DFT results

Mo3Al [Pm-3n], Cr3Si-type structure, in shear on (001) along [010], other stresses relaxed; r2SCAN (remark: not checked against measurements); engineering shear strain at the peak stress 31.5 %
Si3N4 [P31c], α-Si3N4-type structure, in shear on (0001) along [-12-10], other stresses relaxed; r2SCAN (remark: not checked against measurements; the indices depend on the axes' setting, which may be turned 180° about c from the usual one; the crystal gives way abruptly); engineering shear strain at the peak stress 30.6 %
ZrO2 [P21/c], baddeleyite structure, axes a < b < c, β = 99°, in shear on (110) along [00-1], other stresses relaxed; r2SCAN (remark: not checked against measurements); engineering shear strain at the peak stress 11 %
TiB2 [P6/mmm], AlB2-type structure, in shear on (0001) along [2-1-10], other stresses relaxed; PBEsol (remark: not checked against measurements); engineering shear strain at the peak stress 28 %